a Ga vacancy near the interface of Si3N4 on the polar faces of Al0.25Ga0.75N, 3.2 Å into the Al0.25Ga0.75N from interface 1, the metal face, (0001), of Al0.25Ga0.75N against Si3N4, at a site bonded to 4 N / hybrid DFT (HSE06) (remark: one site in one model; the defect moves or rebonds away from this site; this method missed its lab check) / ε_vert(+4→+3) − E_VBM(Al0.25Ga0.75N) 0.91 eV / Franck-Condon shift in the final state of the +4 → +3 charge transition 0.75 eV / configuration-coordinate difference ΔQ between the +4 and +3 charge states 1.9 amu^½ Å